Calculated properties

Q: What does r2SCAN+rVV10 give for a rock-salt MgO(100)/tetragonal AlGaAs2(100) [zincblende (110)] junction?
A: The work of separation W_sep is 0.535 J/m^2, the minimum atom–atom distance between film and substrate is 1.88 Å and the interface dipole is -2.32 eV.

Q: What does r2SCAN+rVV10 with HSE06 band edges give for the hexagonal Mg(0001)/orthorhombic Si2CN4(100) interface (remark: this method failed a lab check: a barrier's change between two metals on one substrate)?
A: The n-type Schottky barrier is 3.02 eV and the p-type Schottky barrier is 2.75 eV.